Simulation summary

Compound  Symmetry  Case  Functional  Result
CaMnBi2  P4/nmm  (100) surface, ending in CaMnBi2 over CaMnBi2  r²SCAN+rVV10  displacement of surface calcium atoms away from the middle of the slab -0.21 angstrom; displacement of surface manganese atoms away from the middle of the slab -0.43 angstrom; displacement of surface bismuth atoms away from the middle of the slab 0.19 angstrom
rutile-type CoF₂(1 0 1) slab  -  outermost layer F, subsurface Co  r²SCAN+U  displacement of surface fluorine atoms away from the middle of the slab -0.06 angstrom
zirconium titanium nitride (ZrTi₂N₄)  Cmcm  (1 3 0) facet, outermost layer ZrN, subsurface 2 N  r2SCAN  displacement of surface zirconium atoms away from the middle of the slab -0.22 angstrom; displacement of surface nitrogen atoms away from the middle of the slab 0.10 angstrom
strontium nickel phosphide (SrNi₂P₄)  Fddd  (0 0 1) facet, outermost layer a half-occupied layer of Sr, subsurface 2 P  r2SCAN  displacement of surface strontium atoms away from the middle of the slab -0.57 angstrom
Sc4AsTe4  C2/m  (101) surface, ending in Sc4AsTe4 over Sc4AsTe4  r²SCAN+rVV10  displacement of surface arsenic atoms away from the middle of the slab 0.01 angstrom
layered perovskite Sr₂MoO₄(1 0 1) slab  -  outermost layer a half-occupied layer of O, subsurface Sr  r2SCAN  displacement of surface oxygen atoms away from the middle of the slab -0.25 angstrom
cesium copper bromide (CsCuBr₃)  C222₁  (0 1 1) facet, outermost layer Br, subsurface Cu (out of CuBr), a half-occupied layer of Br, Br (out of CuBr) and Br  r²SCAN+rVV10  displacement of surface bromine atoms away from the middle of the slab 0.17 angstrom
Rh-Al compound Rh₂Al₉  P2₁/c  (1 1 1) facet, outermost layer Al, subsurface Al and 2 Al  r2SCAN  displacement of surface aluminum atoms away from the middle of the slab -0.03 angstrom
paramontroseite VO₂(0 0 1) slab  -  outermost layer O, subsurface O and V  r2SCAN  displacement of surface oxygen atoms away from the middle of the slab -0.11 angstrom
NaTbP₂S₆(1̄ 1 2) slab  P1̄  outermost layer a half-occupied layer of S, subsurface a half-occupied layer of S and S  r2SCAN  displacement of surface sulfur atoms away from the middle of the slab -0.17 angstrom
SrAgTeF(1 0 1) slab  P4/nmm  outermost layer Te, subsurface AgF  r2SCAN  displacement of surface tellurium atoms away from the middle of the slab 0.15 angstrom
Gd-Zn-Ga compound GdZnGa  P6₃/mmc  (101̄0) facet, outermost layer a half-occupied layer of Gd, subsurface ZnGa  r2SCAN  displacement of surface gadolinium atoms away from the middle of the slab -0.21 angstrom
ThPtSn  F-43m  (110) surface, ending in ThPtSn over ThPtSn  r2SCAN  displacement of surface thorium atoms away from the middle of the slab -0.03 angstrom; displacement of surface platinum atoms away from the middle of the slab -0.27 angstrom; displacement of surface tin atoms away from the middle of the slab 0.12 angstrom
Ba-Zn-Al compound Ba₃ZnAl₄  Pmmn  (0 1 0) facet, outermost layer Ba, subsurface Al  r2SCAN  displacement of surface barium atoms away from the middle of the slab -0.27 angstrom
Sc₂Se₂S(1 3 1) slab  C2/m  outermost layer S, subsurface Sc₄Se₄  r2SCAN  displacement of surface sulfur atoms away from the middle of the slab 0.15 angstrom
strontium yttrium gallium telluride (Sr₂YGaTe₅)  Cmc2₁  (0 1 0) facet, outermost layer YTe, subsurface Te  r²SCAN+rVV10  displacement of surface yttrium atoms away from the middle of the slab -0.29 angstrom; displacement of surface tellurium atoms away from the middle of the slab 0.11 angstrom
Ruddlesden-Popper K₃Cu₂F₇(1 0 1) slab  -  outermost layer a half-occupied layer of F, subsurface CuF, F and K  r2SCAN  displacement of surface fluorine atoms away from the middle of the slab -0.10 angstrom
C11H18CdO10  P-1  (101) surface, ending in H (out of CdC11H5O5) over half a plane of H, O, 2 H, 2 H, half a plane of H, 2 O, CdC11H4O5 (out of CdC11H5O5) and 3 H  r²SCAN+rVV10  displacement of surface hydrogen atoms away from the middle of the slab -1.10 angstrom
Sr(OH)₂(1 0 1) slab  Pnma  outermost layer a half-occupied layer of O, subsurface 2 H  r2SCAN  displacement of surface oxygen atoms away from the middle of the slab 0.04 angstrom
Ba-Mn-Sn compound BaMn₂Sn₂  I4/mmm  (1 0 3) facet, outermost layer Mn, subsurface Sn  r2SCAN  displacement of surface manganese atoms away from the middle of the slab -0.37 angstrom
rubidium zinc bromide (Rb₂ZnBr₄)  Pnma  (0 0 1) facet, outermost layer Rb, subsurface 2 Br  r²SCAN+rVV10  displacement of surface rubidium atoms away from the middle of the slab -0.12 angstrom
Sb₂Te₂S(0001) slab  R3̄m  outermost layer Te, subsurface Sb  r²SCAN+rVV10  displacement of surface tellurium atoms away from the middle of the slab -0.01 angstrom
NaZn13-type LaCu₁₃(1 1 1) slab  -  outermost layer a half-occupied layer of La, subsurface 3 Cu  r2SCAN  displacement of surface lanthanum atoms away from the middle of the slab -0.45 angstrom
Co-Be compound CoBe₅  F4̄3m  (1 0 0) facet, outermost layer a half-occupied layer of Be, subsurface 2 Be  r2SCAN  displacement of surface beryllium atoms away from the middle of the slab -0.45 angstrom
AlTa3N4  Pm-3m  (110) surface, ending in half a plane of Ta2N2 over AlTaN2  r2SCAN  displacement of surface tantalum atoms away from the middle of the slab -0.36 angstrom; displacement of surface nitrogen atoms away from the middle of the slab -0.14 angstrom
SrSnGeO5  C2/c  (100) surface, ending in O over O and SrSnGeO  r2SCAN  displacement of surface oxygen atoms away from the middle of the slab -0.18 angstrom
HP-LaPtSn(101̄0) slab  -  outermost layer La, subsurface Pt  r2SCAN  displacement of surface lanthanum atoms away from the middle of the slab -0.17 angstrom
silver indium gallium oxide (Ag₂InGaO₄)  P3̄m1  (112̄0) facet, outermost layer Ag₂InGaO₄, subsurface Ag₂InGaO₄  r2SCAN  displacement of surface silver atoms away from the middle of the slab -0.13 angstrom; displacement of surface indium atoms away from the middle of the slab 0.27 angstrom; displacement of surface gallium atoms away from the middle of the slab -0.63 angstrom
Rb₂Cu(H₂P₂O₇)₂·2H₂O(0 0 1) slab  P1̄  outermost layer O, subsurface H  r2SCAN  displacement of surface oxygen atoms away from the middle of the slab -0.02 angstrom
Fe2Pd3Au  P4/mmm  (100) surface, ending in half a plane of Pd over Fe2Au  r2SCAN  displacement of surface palladium atoms away from the middle of the slab -0.07 angstrom
dysprosium copper silicide (DyCuSi)  P6₃/mmc  (0001) facet, outermost layer a half-occupied layer of Dy, subsurface CuSi  r2SCAN  displacement of surface dysprosium atoms away from the middle of the slab -0.32 angstrom
C₂H₆CdO₆(0 1 0) slab  P2₁/c  outermost layer HO, subsurface O  r²SCAN+rVV10  displacement of surface oxygen atoms away from the middle of the slab -0.25 angstrom; displacement of surface hydrogen atoms away from the middle of the slab 0.27 angstrom